{"compound": "delafossite CuInO2", "system": "W on the Cu site, 1 in 7", "method": "AM05", "max. atomic spin moment m_s [Bohr magnetons]": 0.599}
{"compound": "Rb3CrF6", "space_group": "Fm-3m", "method": "DD-RSH-CAM", "max. atomic spin moment m_s [Bohr magnetons]": 2.650}
{"compound": "Y2Sc5InN8", "space_group": "R3m", "system": "C on the N site (site 3 of 8), 1 in 24", "method": "DFT (r2SCAN)", "remark": "doubtful", "max. atomic spin moment m_s [Bohr magnetons]": 0.559}
{"compound": "monoclinic La2CoMnO6", "method": "DFT (r2SCAN)", "max. atomic spin moment m_s [Bohr magnetons]": 2.793}
{"compound": "HCoO2", "space_group": "R-3m", "system": "(11-20) surface, 11.4 Å film", "method": "BEEF-vdW", "max. atomic spin moment m_s [Bohr magnetons]": 2.571}
{"compound": "(100)-oriented Rb2NiCl5 surface", "space_group": "I4mm", "system": "14.1 Å film", "method": "vdW-DF2", "max. atomic spin moment m_s [Bohr magnetons]": 0.662}
{"compound": "Cs2NpBr6", "space_group": "Fm-3m", "method": "PBEsol+SOC", "max. atomic spin moment m_s [Bohr magnetons]": 2.811, "maximum on-site orbital magnetic moment (absolute value) [Bohr magnetons]": 3.894}
{"compound": "Mn2GeO4", "system": "(010)-oriented film, about 14 Å thick", "method": "DFT (r2SCAN)", "remark": "not the ground state", "max. atomic spin moment m_s [Bohr magnetons]": 4.329}
{"compound": "Ag2ZnSiO4", "space_group": "Pc", "system": "Ru on the Ag site (site 2 of 2), 12.5% Ru", "method": "DFT (r2SCAN)", "remark": "doubtful", "max. atomic spin moment m_s [Bohr magnetons]": 2.229}
{"compound": "(0001)-oriented rhombohedral NdOF surface", "space_group": "R-3m", "system": "6.5 Å film", "method": "hybrid DFT (HSE06)", "max. atomic spin moment m_s [Bohr magnetons]": 2.830}
{"compound": "CrTi2NbN4", "space_group": "R3m", "system": "neutral native N interstitial, 32-atom cell", "method": "HISS", "max. atomic spin moment m_s [Bohr magnetons]": 2.501}
{"compound": "NiBiF5", "space_group": "C2/c", "method": "DFT (r2SCAN)", "remark": "not the ground state", "max. atomic spin moment m_s [Bohr magnetons]": 1.756}
{"compound": "MgO", "space_group": "Fm-3m", "system": "Nb substituting for Mg, 12.5% Nb", "method": "hybrid DFT (HSE06)", "remark": "doubtful", "max. atomic spin moment m_s [Bohr magnetons]": 1.688}
{"compound": "Ba2CuF6", "space_group": "Cmce", "method": "optPBE-vdW", "max. atomic spin moment m_s [Bohr magnetons]": 0.698}
{"compound": "MnC2O6", "space_group": "R-3", "system": "2D form, 1 layer", "method": "HISS", "max. atomic spin moment m_s [Bohr magnetons]": 2.845}
{"compound": "(11-20)-oriented SrVZnF6 surface", "space_group": "P312", "system": "10.8 Å film", "method": "hybrid DFT (HSE06)", "max. atomic spin moment m_s [Bohr magnetons]": 2.442}
{"compound": "CoTeBr", "space_group": "Pmmn", "method": "hybrid DFT (HSE06)", "max. atomic spin moment m_s [Bohr magnetons]": 0.861}
{"compound": "scheelite-type GdVO4", "method": "hybrid DFT (HSE06)", "max. atomic spin moment m_s [Bohr magnetons]": 6.845}
{"compound": "(110)-oriented Cs2AgFeCl6 surface", "space_group": "Fm-3m", "system": "10.7 Å film", "method": "DFT-PBEsol", "remark": "not the ground state", "max. atomic spin moment m_s [Bohr magnetons]": 3.789}
{"compound": "alpha-PbO2-type SnO2", "space_group": "Pbcn", "system": "Ru substituting for Sn, 1 in 8", "method": "mBEEF", "remark": "doubtful: differences from other cells or methods may come from unequal k-meshes, smearings or other settings", "max. atomic spin moment m_s [Bohr magnetons]": 1.538}
{"compound": "RuGaF6", "space_group": "R-3", "method": "DFT-PBEsol", "max. atomic spin moment m_s [Bohr magnetons]": 0.694}
{"compound": "(110)-oriented FeAlO4 surface", "space_group": "I4_1md", "system": "8.7 Å film", "method": "DFT (r2SCAN)", "remark": "not the ground state", "max. atomic spin moment m_s [Bohr magnetons]": 2.383}
{"compound": "CdI2-type VBr2", "space_group": "P-3m1", "method": "MS0", "remark": "not the ground state", "max. atomic spin moment m_s [Bohr magnetons]": 2.681}
{"compound": "Cs2MnF2Cl4", "space_group": "I4/mmm", "method": "r2SCAN+rVV10", "max. atomic spin moment m_s [Bohr magnetons]": 2.661}